Computed values

amorphous Ga51Si30W19 oxide was studied in r²SCAN+rVV10 (remark: a learned potential made the glass; this method failed its lab check; its conductivities tend to be low), where its vibrational thermal conductivity at 600 K in the Allen–Feldman model equals 0.628 W/m-K. amorphous Se0.46Te0.26As0.2In0.08 was studied in r²SCAN+rVV10 (remark: a learned potential made the glass; this method failed its lab check; its conductivities tend to be low), where its vibrational thermal conductivity at 600 K in the Allen–Feldman model equals 0.143 W/m-K. Within r²SCAN+rVV10, amorphous Si64C26O10 at 2.358 g/cm³ (remark: a learned potential made the glass; this method failed its lab check; its conductivities tend to be low) is found to have a vibrational thermal conductivity at 600 K in the Allen–Feldman model of 0.842 W/m-K. Within r²SCAN+rVV10, amorphous Ge0.47Se0.34Ga0.19 (remark: a learned potential made the glass; this method failed its lab check; its conductivities tend to be low) is found to have a vibrational thermal conductivity at 600 K in the Allen–Feldman model of 0.287 W/m-K. Within r²SCAN+rVV10, amorphous Te0.84Si0.16 (remark: a learned potential made the glass; this method failed its lab check; its conductivities tend to be low) is found to have a vibrational thermal conductivity at 600 K in the Allen–Feldman model of 0.124 W/m-K. amorphous zirconium hafnium oxynitride (Hf/(Zr+Hf) = 0.42, N/(N+O) = 0.3) was studied in r²SCAN+rVV10 (remark: a learned potential made the glass; this method failed its lab check; its conductivities tend to be low), where its vibrational thermal conductivity at 600 K in the Allen–Feldman model equals 1.07 W/m-K. Within r²SCAN+rVV10, amorphous Hf55Mg40La5 oxide (remark: a learned potential made the glass; this method failed its lab check; its conductivities tend to be low) is found to have a vibrational thermal conductivity at 600 K in the Allen–Feldman model of 0.982 W/m-K. Within r²SCAN+rVV10, amorphous Si0.56Mg0.32Y0.12O1.62 (remark: a learned potential made the glass; this method failed its lab check; its conductivities tend to be low) is found to have a vibrational thermal conductivity at 100 K in the Allen–Feldman model of 0.443 W/m-K, a vibrational thermal conductivity at 150 K in the Allen–Feldman model of 0.625 W/m-K, a vibrational thermal conductivity at 200 K in the Allen–Feldman model of 0.749 W/m-K, a vibrational thermal conductivity at 250 K in the Allen–Feldman model of 0.836 W/m-K, a vibrational thermal conductivity at 400 K in the Allen–Feldman model of 0.983 W/m-K and a vibrational thermal conductivity at 500 K in the Allen–Feldman model of 1.03 W/m-K.